DFT results

At the LDA+SOC level, the (001) surface plane of orthorhombic neptunium (5.9 Å film) shows a density of states within about 0.2 eV of the Fermi level of 3.489 states/eV per atom.
According to r2SCAN, a slab cut parallel to the (101) plane of Cu$_{3}$YSr$_{2}$O$_{6}$ (about 11 Å thick (on the ordered crystal's own axes), with Ag for the outermost Cu) (remark: doubtful) has a density of states within about 0.2 eV of the Fermi level of 0.297 states/eV per atom.
According to HSE06, the (100) surface plane of CoTiGe$_{2}$ in P4/nmm (9.2 Å film) has a density of states within about 0.2 eV of the Fermi level of 0.363 states/eV per atom.
At the r2SCAN level, the (11$\bar{2}$0) surface plane of Al$_{3}$CuCo in R3m (6.8 Å film) shows a density of states within about 0.2 eV of the Fermi level of 0.438 states/eV per atom, a spin polarisation near the Fermi level of 1.92 % and a largest spin moment on one atom of 1.895 μB.
According to PBEsol, the (110) surface plane of Ru$_{2}$WSi in P4/mmm (6.0 Å film) has a density of states within about 0.2 eV of the Fermi level of 0.746 states/eV per atom.
According to PBEsol, the (001) surface plane of W$_{6}$Ta in I4/mmm (11.1 Å film) has a density of states within about 0.2 eV of the Fermi level of 1.005 states/eV per atom.
At the PBEsol level, the (001) surface plane of CoHfGe in Pnma (14.2 Å film) shows a density of states within about 0.2 eV of the Fermi level of 0.863 states/eV per atom.
According to r2SCAN, NiIrSi in F$\bar{4}$3m has a density of states within about 0.2 eV of the Fermi level of 0.394 states/eV per atom and a mean Fermi velocity of 7.407 10⁵ m/s.
According to MGGAC, a (001) film of NiSi (about 8 Å thick, with Pt for the outermost Ni) has a density of states within about 0.2 eV of the Fermi level of 0.351 states/eV per atom.
At the optB88-vdW level, the (0001) surface plane of Ni$_{7}$Fe$_{2}$ in P$\bar{3}$1m (12.0 Å film) shows a density of states within about 0.2 eV of the Fermi level of 1.069 states/eV per atom, a spin polarisation near the Fermi level of -70.72 % and a largest spin moment on one atom of 2.627 μB.
According to PBEsol, the (001) surface of Rh2AsSb in P21/c (14.4 Å film) has a density of states within about 0.2 eV of the Fermi level of 0.575 states/eV per atom.
According to BEEF-vdW, the (10$\bar{1}$0) surface plane of Cu$_{6}$La$_{2}$Sr in P6/mmm (19.1 Å film) has a density of states within about 0.2 eV of the Fermi level of 0.742 states/eV per atom.
According to r2SCAN, the (110) surface plane of TaZr$_{3}$Si$_{2}$ in Fmm2 (11.3 Å film) has a density of states within about 0.2 eV of the Fermi level of 0.672 states/eV per atom.
According to PBEsol, a slab cut parallel to the (001) plane of Sc$_{2}$Ti$_{2}$CBi$_{2}$ (about 15 Å thick (on the ordered crystal's own axes), with La for the outermost Sc) has a density of states within about 0.2 eV of the Fermi level of 0.740 states/eV per atom.
At the r2SCAN level, the (10-10) surface of CaLa2Te3 in P-3m1 (3.9 Å film) shows a density of states within about 0.2 eV of the Fermi level of 1.113 states/eV per atom.
According to MS-PBEl, the (10$\bar{1}$1) surface plane of Co$_{6}$Nb$_{6}$Ta in R$\bar{3}$m (4.2 Å film) has a density of states within about 0.2 eV of the Fermi level of 1.014 states/eV per atom, a spin polarisation near the Fermi level of -6.12 % and a largest spin moment on one atom of 1.028 μB.